r2SCAN gives an O atom (bonded to 2 In and 1 Zn at 1.93 to 2.05 Å) in low-density a-InGaZnO4 (ρ = 5.53 g/cm³) (pristine, quenched model 7) (remark: such values missed their lab check; a learned potential made the glass) a ¹⁷O C_Q of 5.62 MHz and a η (EFG) of 0.41.